First-principles data

| formula | space group | method | calculated smallest valence-to-conduction band gap at the same k-point [eV] |
|---|---|---|---|
| Sr2ZrTiO6 | P4mm | HSE06 | 3.839 |